First-principles data

## orthorhombic La2GeSi3 (space group Imm2, No. 44)
r²SCAN results
rigidity modulus: 33 GPa
modulus of elasticity: 86 GPa